Simulation summary

In₃P₂As [Pm, no. 6] by DFT (PBEsol) => mean As–neighbor distance (4 nearest neighbors) 2.618 Å
Ga₃AsP₂ [Cc, no. 9] by DFT (PBE) => mean As–neighbor distance (4 nearest neighbors) 2.472 Å
Ga₆AsP₃N₂ [P1, no. 1] by DFT (PBEsol) => mean As–neighbor distance (4 nearest neighbors) 2.427 Å
In₃Ga₃AsP₂Sb₃ [Pm, no. 6] by DFT (PBEsol) => mean As–neighbor distance (4 nearest neighbors) 2.581 Å, mean P–neighbor distance (4 nearest neighbors) 2.502 Å